DFT results

cubic ScPdSb(110) on a tetragonal LuVO4(100) substrate was studied in r²SCAN+rVV10, where its interface separation energy equals 1.47 J/m^2, its minimum distance across the interface d_min equals 2.01 angstrom and its interface dipole potential step ΔV equals -0.637 eV.